compound & symmetry & system & method & remark & result \\
\hline
rhombohedral Ti3TaFe2Ru6Ge4 & No. 166 & - & DFT-r2SCAN & - & shear modulus 106 GPa; Young's modulus 276 GPa \\
trigonal NiZrSnO6 & No. 150 & - & r²SCAN+U+rVV10 & - & density 6.15 g/cm³; energy above competing phases 99 meV/atom \\
triclinic B3NO6 & No. 1 & - & GW (G0W0@HSE06) & - & calculated band gap 6.0 eV \\
monoclinic MoMn4C2 & No. 15 & (311) surface plane & DFT-r2SCAN & - & surface energy 2.1 J/m2 \\
Au2UTe6 & C2/m & - & r²SCAN+rVV10 & the magnetic order is undecided & magnetic moment 0.3 μB/atom \\
rhombohedral MnFe & No. 166 & - & DFT-r2SCAN & - & bulk modulus 119 GPa \\
β-vanadium oxyphosphate & - & - & DFT-r2SCAN & - & calculated least direct gap 2.11 eV \\
triclinic CaAg2VO4 & No. 1 & - & r²SCAN+U & - & magnetic moment 0.0 μB/atom \\
hexagonal Nb2MoZn6 & No. 194 & - & DFT-r2SCAN & - & formation energy -0.2 eV/atom \\
theta-aluminium oxide & - & - & AFQMC on cohesion (against r²SCAN) & - & correction by AFQMC to the cohesive energy -0.01 eV per atom \\
monoclinic BaFe6As4O20 & No. 6 & - & r²SCAN+U & - & largest atomic moment 3.84 μB; magnetisation 0.00 T; lead of parallel spins over the best other order -150.9 meV per magnetic atom \\
monoclinic TiO(SO3) & No. 14 & - & r²SCAN+U+rVV10 & - & formation energy -2.2 eV/atom \\